DFT results

crystal; space group; system; method; remark; result
Mg3ScNi4; P4/mmm; -; r2SCAN; doubtful: the average over energy may be far from the value at the Fermi level itself, and can even change the other way; density of states within about 0.4 eV of the Fermi level 0.520 states/eV per atom
Ba4Ga2O; P21/m, no. 11; point defect Si_Ga (7-fold site), 1-in-8 replacement; MS-PBEl; -; density of states within about 0.4 eV of the Fermi level 0.706 states/eV per atom
moncheite (platinum ditelluride); -; point defect Ti_Pt, 16.7% Ti substitution; MGGAC; -; "density of states within about 0.4 eV of the Fermi level 0.288 states/eV per atom; spin polarisation near the Fermi level 31.74 %; net spin moment of the cell 0.674 μB; largest spin moment on one atom 0.575 μB"
TaNb2W5; I4/mmm, no. 139; -; HSE06; -; density of states within about 0.4 eV of the Fermi level 0.464 states/eV per atom
Mo3Cu4Al4; Cm, no. 8; neutral point defect V_Al (site 1 of 4), supercell of 33 atoms; PBEsol; -; density of states within about 0.4 eV of the Fermi level 0.574 states/eV per atom
Ti4TaV3Si8; Pmm2, no. 25; neutral vanadium on the titanium site (site 4 of 4), supercell of 32 atoms; rev-vdW-DF2; -; density of states within about 0.4 eV of the Fermi level 0.643 states/eV per atom
A15 Nb3Si; Pm-3n, no. 223; -; PBEsol; -; density of states within about 0.4 eV of the Fermi level 1.070 states/eV per atom
A15 V3As; -; -; PBEsol; -; density of states within about 0.4 eV of the Fermi level 0.812 states/eV per atom
Au9In3Bi2Sb; R3, no. 146; -; vdW-DF3-opt2; -; density of states within about 0.4 eV of the Fermi level 0.346 states/eV per atom
ScCuGe; P-62m; -; HSE06; -; density of states within about 0.4 eV of the Fermi level 0.122 states/eV per atom
Pt2Au2Cu3; P-1; -; LDA; -; density of states within about 0.4 eV of the Fermi level 0.436 states/eV per atom
cubic perovskite BaNbO3; Pm-3m, no. 221; point defect Cd_Nb, 1-in-8 replacement; PBEsol; -; density of states within about 0.4 eV of the Fermi level 0.285 states/eV per atom